NaLiTe [P-62m], I substituting for Te (next to 6 Li and 3 Na), 1 in 9 / HSE06 (remark: doubtful) / total spin magnetic moment of the cell: 1 μ_B
Hf4Fe intermetallic [I4/m] / r2SCAN+rVV10 / mean density of states in a window of roughly ±0.2 eV centred on E_F: 0.951 states/eV per atom / spin polarisation of the electronic states near the Fermi level: 1.66 % / maximum local spin moment: 1.282 μ_B
zirconium disulfide [Fd-3m], (001) slab, film 12.9 angstroms in thickness / MS-B86bl / electron affinity: 5.03 eV
VIr2Co intermetallic [P4/mmm], neutral iridium monovacancy, 32-atom host supercell / HSE06 / mean density of states in a window of roughly ±0.4 eV centred on E_F: 0.400 states/eV per atom
molybdenum nickel boride MoNiB2, (001)-oriented film, approximately 13 Å thick, indexed in the ordered unit cell, with Co on the outermost Ni sites / GGA-PBEsol / vacuum work function: 4.54 eV
TaTi2SiC4 [P3m1], (11-20) slab, film 6.5 angstroms in thickness / r2SCAN+D3(BJ) / surface energy: 2.27 J m⁻²
silver indium fluoride Ag5InF8 [C2/m], neutral fluorine monovacancy (site 1 of 3), 28 atoms per supercell, pure elements as reference / AM05 / formation energy: 3.46 eV
La2Rh3Au intermetallic [R-3m] / HSE06 / mean density of states in a window of roughly ±0.4 eV centred on E_F: 0.524 states/eV per atom
NaYCoWO6 [P21], neutral Y vacancy, 40-atom cell, from the pure elements / HSE06 (remark: doubtful: it includes the strain energy of another functional's geometry) / formation energy: 11.37 eV
calcium chromium manganese phosphide CaCrMnP2 [I-4m2], sodium incorporated on the calcium sublattice, substituted fraction x = 1/5 / r²SCAN / mean density of states in a window of roughly ±0.4 eV centred on E_F: 0.460 states/eV per atom / spin polarisation of the electronic states near the Fermi level: -24.68 % / total spin magnetic moment of the cell: 18.85 μ_B / maximum local spin moment: 2.303 μ_B
Pd3Ni [I4/mmm], (100) surface, 3.8 Å film / vdW-DF-cx (remark: doubtful: it includes the strain energy of another functional's geometry) / surface energy: 2.17 J m⁻²
Al3VO6 [Cm] / GGA-PBEsol (remark: doubtful: the cell and its end members may not have kept one structure) / ΔH_mix relative to Al2O3 (C2/m) and V2O3 (C2/m): 64.99 meV atom⁻¹
strontium silver aluminum silicide SrAgAl2Si [Imm2] / LDA (remark: doubtful: it includes the strain energy of another functional's geometry) / formation energy per atom: -0.35 eV atom⁻¹
Y2InSn2 intermetallic [P4/mbm], (100) slab, film 11.6 angstroms in thickness / HISS (remark: doubtful: it includes the strain energy of another functional's geometry) / surface energy: 0.78 J m⁻²
6R-tantalum diselenide [R3m], chlorine incorporated on the selenium sublattice (site 2 of 4), substituted fraction x = 1/16 / rVV10 / mean density of states in a window of roughly ±0.4 eV centred on E_F: 0.485 states/eV per atom
CaMgIn intermetallic [P-62m], (10-10) slab, film 13.8 angstroms in thickness / r²SCAN / ⟨d_NN⟩: 3.068 Å / distance between the top and bottom atomic planes of the slab: 12.49 Å / minimum interatomic distance: 2.933 Å